DFT results

Task: estimate the DFT-LDA result for (P, N) co-doped rutile TiO2 with 2 P replacing Ti and 2 N replacing O in 8 formula units (stress-free C2 phase, most stable arrangement tested, ideal rutile frame with a ≤ b, single-domain state at fixed strain and 0 K) (remark: the same calculation in r2SCAN+rVV10 missed its lab check; the rutile cell is partly reconstructed; the cell is polar, so this may be a frozen ferroelectric's response; undoped rutile TiO2 comes out much too soft).
Answer: orientationally averaged static dielectric constant 35.2, static relative permittivity along the a axis 26.8, static κ along the b axis 26.8 and static relative permittivity along the c axis 52.1

Task: estimate the r²SCAN+rVV10 result for the etch step HF(g) → F (on 1 Ti) + H (on 1 O) (HF splitting its H-F bond, starting over Ti and O) on fluorinated anatase TiO2(001), with 4.7 terminal F per nm² (1.28 nm² slab cell) (remark: not checked against measurements).
Answer: intrinsic activation energy (relative to the adsorbed reactant) 0.02 eV, energy of the TS referenced to the separated reactants -0.33 eV, reverse activation barrier, Ea,rev 0.58 eV and overall activation barrier (maximum energy increase from any state to a subsequent one) 0.02 eV

Task: estimate the harmonic transition-state theory on r²SCAN+rVV10//rev-vdW-DF2 result for CH2NC* dissociation into CH2* + CN* on the nitrogen-terminated (10-11) surface of ε-TaN (remark: the same calculation in rev-vdW-DF2 missed its lab check on barriers).
Answer: log10 kf(200 °C) in s⁻¹ 4.3, log10 kf(300 °C) in s⁻¹ 5.9, log10 kf(400 °C) in s⁻¹ 7.1 and log10 of the reverse rate coefficient in s⁻¹ per surface site at 300 °C, for unit coverages of the reacting species -4.0

Task: estimate the transition-state theory on r²SCAN+rVV10 result for the reaction O-H* + AlEt3 → O-AlEt2* + C2H6 (AlEt3 = triethylaluminium) on methylated a-SiO2 slab modeling SiOCH, bearing 2.8 Si-CH3 groups and 1.4 OH groups per nm² (1.45 nm² surface unit cell, gas-phase pressure of 10 Pa) (remark: not checked against measurements; one patch of a glass that a learned potential made; the slab may have a lower form).
Answer: Arrhenius activation energy for desorption of the gaseous product at 250 °C 0.37 eV, base-10 logarithm of the Arrhenius A factor for release of the gaseous product from the surface, in s⁻¹, at 250 °C 14.9 and log10[k_des(product) (s⁻¹)] at 250 °C 11.4

Q: What does GGA-PBEsol give for β-WB (geometry optimized at the r²SCAN level, axis convention c < a < b)?
A: The average Fermi velocity is 7.70 ×10⁵ m/s.

Q: What does a mean-field microkinetic model on r²SCAN+rVV10//rev-vdW-DF2 (worse than guessing on published processes) give for ABC-type thermal ALD of Rh on Rh(111) (A = Rh(EtCp)(CO)2, B = HI, C = H2) (doses: 10 Pa for 2 s then 100 Pa for 10 s then 100 Pa for 10 s, with 5 s purges) (remark: this model missed its lab check; the model has no sink for the precursor's carbon, so any that stays limits growth; the slab's lower magnetic state isn't used; the window has gaps)?
A: The bottom of the ALD process temperature window, scan of 50–400 °C is 150 °C.

Task: estimate the r²SCAN+rVV10 result for polar orthorhombic (Pca21) ZrO2 with S on 6.25% of the anion sites (stress-free, Zr32O60S4 cell) (remark: not checked against measurements).
Answer: bulk modulus (Voigt–Reuss–Hill average) 195 GPa and arithmetic mean of the Voigt and Reuss shear moduli 87 GPa

Task: estimate the transition-state theory on optB88-vdW//r²SCAN+rVV10 result for the reaction imidazole → C3H3N2* + H* (by C-H scission) on bare Cu(111) (0.88 nm² cell, gas at 10 Pa) (remark: r2SCAN+rVV10 missed its lab check on sticking probabilities; assumes that the H is carried off).
Answer: log10 of net reaction events per site per second at 150 °C, disregarding competing reactions -3.8, log10 of net reaction events per site per second at 250 °C, disregarding competing reactions -3.1, log10 of net reaction events per site per second at 350 °C, disregarding competing reactions -2.5 and log10 of net reaction events per site per second at 450 °C, disregarding competing reactions -2.1